Simulation summary

optB88-vdW//rev-vdW-DF2 gives the reaction Ni(PF3)4* → Ni(PF3)3* + PF3* on Ni/Si-terminated NiSi(111) precovered with 2.6 H per nm² (1.54 nm² cell) (remark: the same calculation in rev-vdW-DF2 missed its lab check on clean surfaces' barriers) an activation barrier relative to the adsorbed reactant of 1.13 eV and an apparent activation barrier, referenced to the gas-phase reactant of 0.40 eV.
optB88-vdW//rev-vdW-DF2 gives the decomposition of surface-bound CH2CCH to surface-bound CHCCH and hydrogen adatom on Rh(100) (remark: the same calculation in rev-vdW-DF2 missed its lab check) an activation barrier relative to the adsorbed reactant of 0.93 eV.
r2SCAN+rVV10//rev-vdW-DF2 predicts that the elementary step Mo((CH3)3CN)2(N(CH3)2)2(ads) → Mo((CH3)3CN)(N(CH3)2)2(ads) + (CH3)3CN(ads) on CO-precovered Mo(110) (9.1 CO nm⁻²) (cell cross-section 1.75 nm^2) (remark: the same calculation in rev-vdW-DF2 missed its lab check on clean surfaces' barriers; the barrier may be far too high, as the path may not begin at the reactant's lowest pose; the layer rearranges into a higher form than its reference, and a lower one may exist; only an estimate, as no saddle converged) has an activation barrier relative to the adsorbed reactant of 2.91 eV and an apparent activation barrier, referenced to the gas-phase reactant of 1.46 eV.
optB88-vdW//rev-vdW-DF2 predicts that AlBrI* → AlI* + Br* on the Al-terminated D0₂₃ ZrAl3(110) surface (remark: the same calculation in rev-vdW-DF2 missed its lab check) has an activation barrier relative to the adsorbed reactant of 0.26 eV.
optB88-vdW//rev-vdW-DF2 gives the elementary step CH3CHNCH3* + * → CH3CNCH3* + H* on NiAl(100) with Al termination (remark: the same calculation in rev-vdW-DF2 missed its lab check) an activation barrier relative to the adsorbed reactant of 0.53 eV and an apparent activation barrier, referenced to the gas-phase reactant of -2.02 eV.
optB88-vdW//rev-vdW-DF2 gives the reaction SiH3CH3* → CH3* + SiH3* on Co/Si-terminated CoSi(100) precovered with 6.8 CH3 per nm² (cell cross-section 1.17 nm^2) (remark: the same calculation in rev-vdW-DF2 missed its lab check on clean surfaces' barriers; the layer rearranges into a higher form than its reference, and a lower one may exist) an activation barrier relative to the adsorbed reactant of 1.41 eV, a reverse activation energy relative to the separately adsorbed products of 0.85 eV and an apparent activation barrier, referenced to the gas-phase reactant of 0.96 eV.
r2SCAN+rVV10//rev-vdW-DF2 predicts that the reaction Ru(PhEt)(chd)* → Ru(PhEt)* + chd* on Ru(10-11) (PhEt: ethylbenzene, chd: 1,3-cyclohexadiene) (remark: the same calculation in rev-vdW-DF2 missed its lab check; an adsorbed state has a lower form, perhaps behind a barrier; only an estimate, as no saddle converged) has an activation barrier relative to the adsorbed reactant of 2.22 eV.
RPBE//rev-vdW-DF2 gives the reaction Ni(Me-amd)2* → Ni(CH3NC(CH3)NCH2)(Me-amd)* + H* on Ni(111) (Me-amd: N,N'-dimethylacetamidinate) (remark: the reactant is unbound in this method, so this means little) an activation barrier relative to the adsorbed reactant of 0.75 eV.
RPBE//rev-vdW-DF2 predicts that the reaction CF2C(OH)CHC(CF3)OH* → CF3C(O)CHC(CF2)OH* + H* on Al/Cu-terminated η2-CuAl(001) (axes b < c < a) has an activation barrier relative to the adsorbed reactant of 0.83 eV and an apparent activation barrier, referenced to the gas-phase reactant of 0.03 eV.
r2SCAN+rVV10//rev-vdW-DF2 predicts that the reaction CHC* → C2* + H* on Mo/Si-terminated tetragonal MoSi2(110) (remark: the same calculation in rev-vdW-DF2 missed its lab check) has an activation barrier relative to the adsorbed reactant of 1.09 eV.
RPBE//rev-vdW-DF2 predicts that SiHN(CH3)2* → SiN(CH3)2* + H* on Co/Si-terminated CoSi2(110) has an activation barrier relative to the adsorbed reactant of 0.08 eV.
r2SCAN+rVV10//rev-vdW-DF2 predicts that the reaction Ir(cod)(Cp)* → Ir(cyclo[CCHCHCHCH])(cod)* + H* on Ir(211) precovered with 7.7 O per nm² (1.82 nm² cell, cod: 1,5-cyclooctadiene) (remark: the same calculation in rev-vdW-DF2 missed its lab check on clean surfaces' barriers; the barrier may be too low, as DFT didn't follow the whole path) has an activation barrier relative to the adsorbed reactant of 0.50 eV.
rev-vdW-DF2 predicts that the reaction TaH2Cp2* → TaHCp2* + H* on N-terminated ε-TaN(10-11) (remark: this method missed its lab check; an adsorbate's ring lies on the surface, and has nearly left its metal) has an activation barrier relative to the adsorbed reactant of 0.25 eV.
RPBE//rev-vdW-DF2 gives the reaction CH3CH2C* → CH3CHC* + H* on Si-terminated Mo5Si3(110) an activation barrier relative to the adsorbed reactant of 0.56 eV.
r2SCAN+rVV10//rev-vdW-DF2 gives Al(CH3CH(CH2)CH3)2(CH2CHCH2)* ⟶ Al(CH3CH(CH2)CH3)2* + CH2CHCH2* at the Al-terminated Ni2Al3(10-11) surface (remark: the same calculation in rev-vdW-DF2 missed its lab check) an activation barrier relative to the adsorbed reactant of 0.16 eV and an apparent activation barrier, referenced to the gas-phase reactant of -2.39 eV.
RPBE//rev-vdW-DF2 predicts that cyclo[CCHCHCHCH]* → CHCHCHCHC* on the Al/Ru-terminated (110) surface of RuAl has an activation barrier relative to the adsorbed reactant of 0.73 eV.
optB88-vdW//rev-vdW-DF2 gives the reaction RhCl(CO)2* → RhCl(CO)* + CO* on the Al/Rh termination of RhAl(110) precovered by C2H5 at 4.0 per nm² (cell cross-section 1.01 nm^2) (remark: the same calculation in rev-vdW-DF2 missed its lab check on clean surfaces' barriers) an activation barrier relative to the adsorbed reactant of 0.20 eV, an apparent activation barrier, referenced to the gas-phase reactant of -2.80 eV and a change in transition-state energy from the clean surface, with both energies relative to the gas of 0.31 eV.
r2SCAN+rVV10//rev-vdW-DF2 gives the reaction SiH2I2* → SiHI2* + H* on Si-terminated NbSi2(10-12) precovered with 9.1 Cl per nm² (1.53 nm² cell) (remark: the same calculation in rev-vdW-DF2 missed its lab check on clean surfaces' barriers; the surface itself rearranges; the layer rearranges into a lower form than its reference; it may split as it lands; the layer has a lower arrangement that the search missed; counts from the reactant's rearranged layer; the top may be too high, as its layer is in a higher form than the reactant's; the search may have missed a lower arrangement of the layer; may include a further rebuilding of the surface) an activation barrier relative to the adsorbed reactant of 2.08 eV.
r2SCAN+rVV10//rev-vdW-DF2 gives the splitting of surface-bound SiH3CH3 into adsorbed SiH2CH3 and one hydrogen adatom on the silicon-terminated (111) face of NiSi2 precovered with 15.6 nickel atoms per square nanometer (cell cross-section 1.15 nm^2) (remark: the same calculation in rev-vdW-DF2 missed its lab check on clean surfaces' barriers; the top lies below the separated reactants or products) an activation barrier relative to the adsorbed reactant of -0.01 eV, a reverse activation energy relative to the separately adsorbed products of 0.28 eV and an apparent activation barrier, referenced to the gas-phase reactant of -1.97 eV.
optB88-vdW//rev-vdW-DF2 gives the reaction SiCl2OCH(CH3)2* → SiClOCH(CH3)2* + Cl* on Si/Ti-terminated Ti5Si3(0001) (remark: the same calculation in rev-vdW-DF2 missed its lab check; the program warned about an electronic state; further bonds break past the saddle) an activation barrier relative to the adsorbed reactant of 0.87 eV.
r2SCAN+rVV10//rev-vdW-DF2 predicts that the reaction Cu(CH3C(O)CHC(CH2)O)(acac)* → Cu(acac)* + CH3C(O)CHC(CH2)O* on Al/Cu-terminated θ-CuAl2(101) (acac: acetylacetonate) (remark: the same calculation in rev-vdW-DF2 missed its lab check; the saddle has no imaginary mode on a rigid slab; further bonds break past the saddle) has an activation barrier relative to the adsorbed reactant of 0.00 eV.
rev-vdW-DF2 predicts that the reaction cyclo[C(CH3)CH2CH2CHCH]* → MeCpH* + H* on Si-terminated ZrSi2(021) (axes c < a < b) (MeCpH: 1-methylcyclopentadiene) (remark: this method missed its lab check) has an activation barrier relative to the adsorbed reactant of 1.16 eV.
optB88-vdW//rev-vdW-DF2 gives the elementary step Si3H8* → SiH3SiH2SiH2* + H* on RuSi(110) (CsCl structure, Ru/Si termination) precovered with 12.3 O nm⁻² (cell cross-section 0.97 nm^2) (remark: the same calculation in rev-vdW-DF2 missed its lab check on clean surfaces' barriers; the surface itself rearranges; the layer rearranges into a lower form than its reference; an adsorbed state may be short-lived; it may split as it lands; the layer has a lower arrangement that the search missed; counts from the reactant's rearranged layer; the search may have missed a lower arrangement of the layer; may include a further rebuilding of the surface) an activation barrier relative to the adsorbed reactant of 0.79 eV.
RPBE//rev-vdW-DF2 predicts that SiHI2* dissociation to SiI2* + H* over Si-terminated HfSi(210) (lattice constants b < c < a) (remark: an adsorbate has partly split) has an activation barrier relative to the adsorbed reactant of 0.50 eV.
optB88-vdW//rev-vdW-DF2 gives decomposition of surface-bound W(cyclo-CCHCHCHCHCH) to adsorbed W and adsorbed cyclo-CCHCHCHCHCH on tungsten (110) (remark: the same calculation in rev-vdW-DF2 missed its lab check; an adsorbate's ring lies on the surface, and has nearly left its metal) an activation barrier relative to the adsorbed reactant of 0.72 eV.
rev-vdW-DF2 gives Hf(NH3)Br* → HfBr* + NH3* on Hf/N-terminated HfN(100) (remark: this method missed its lab check) an activation barrier relative to the adsorbed reactant of 0.79 eV.